{"formula": "FeCoAl2", "sg": "Fm-3m", "case": "no spin", "xc": "r2SCAN meta-GGA", "volume [Å³/atom]": 11.4}
{"formula": "Mg3V2O5", "sg": "R-3m", "xc": "r2SCAN meta-GGA", "volume [Å³/atom]": 9.5}
{"formula": "hexagonal YFe4B", "sg": "P6/mmm, No. 191", "xc": "r2SCAN meta-GGA", "volume [Å³/atom]": 13.1}
{"formula": "tetragonal Cs2Tl3I6Br", "sg": "P4mm, No. 99", "xc": "r2SCAN+rVV10", "volume [Å³/atom]": 45.9}